ordered Mg0.25Zn0.75Se (space group #215), tungsten interstitial, an ordered alloy by r2SCAN meta-GGA -> nearest-neighbour W–Se distance, charge state +3 2.70 Å, nearest-neighbour W–Zn distance, charge state +2 2.59 Å, nearest-neighbour W–Zn distance, charge state +1 2.57 Å